First-principles data

r2SCAN meta-GGA run on YAuAgAl intermetallic (F4̄3m) finished: electronic density of states near the Fermi level (within about 0.4 eV) = 0.355 states/eV per atom
HSE06 hybrid DFT run on SiGe (C2) finished: calculated maximum gap around the Fermi energy = 1.022 eV, calculated ε(lowest unoccupied) − ε(highest occupied) = 1.022 eV [lab value: Si0.5Ge0.5 (alloy, amorphous): optical gap = 1.45 eV (film, hydrogenated a-Si,Ge:H, about 50 at.% Ge, glow discharge, Tauc plot)]
PBEsol0 run on MgZnSeTe (R3m) finished: calculated maximum gap around the Fermi energy = 2.113 eV, calculated ε(lowest unoccupied) − ε(highest occupied) = 2.113 eV
r2SCAN meta-GGA run on IrRh₄ intermetallic (R3̄m), (101̄1) face, 4.6 Å film finished: electronic density of states near the Fermi level (within about 0.2 eV) = 1.795 states/eV per atom
HSE06 hybrid DFT run on CaRuGa₂ intermetallic (R3̄m), (112̄0) face, 4.2 Å film finished: calculated E_gap = 0.00 eV
optB86b-vdW run on Pd₁₄CuBi intermetallic (Amm2), neutral Cu_Pd (site 1 of 7), 32-atom cell finished: electronic density of states near the Fermi level (within about 0.4 eV) = 1.308 states/eV per atom
r2SCAN meta-GGA run on Ag₃Au₅Sn intermetallic (Imm2) finished: electronic density of states near the Fermi level (within about 0.4 eV) = 0.262 states/eV per atom, mixing energy relative to Ag₈Sn and Au₈Sn in the I4/mmm structure = -58.87 meV per atom
HSE06 hybrid DFT run on Al₅N₄P (I4̄m2), neutral V_Al (site 3 of 3), 50-atom cell finished: electronic density of states near the Fermi level (within about 0.4 eV) = 0.079 states/eV per atom